Simulation summary

* monoclinic FeCo2PdN (space group #10): r2SCAN meta-GGA density of states within about 0.4 eV of the Fermi level 0.579 states/eV per atom, spin polarisation near the Fermi level -72.69 %, largest spin moment on one atom 2.961 μB
* tetragonal TaPd6Te (space group #123), neutral V(Pd) center (next to 8 Pd, 2 Ta and 2 Te), 32 atoms per supercell: r2SCAN meta-GGA density of states within about 0.4 eV of the Fermi level 0.478 states/eV per atom